Calculated properties

With rev-vdW-DF2, we obtain for the reaction Ru(cymene)* → Ru(cyclo[C(CH(CH3)2)CHCHC(CH2)CHCH])* + H* on Ru(0001) (cymene: p-cymene) (remark: this method missed its lab check) an intrinsic activation energy of the surface step, from the adsorbed reactant of 0.86 eV. With rev-vdW-DF2, we obtain for the decomposition of surface-bound NH2 to surface-bound NH and hydrogen adatom on Mo(321) (remark: this method missed its lab check) an intrinsic activation energy of the surface step, from the adsorbed reactant of 1.03 eV.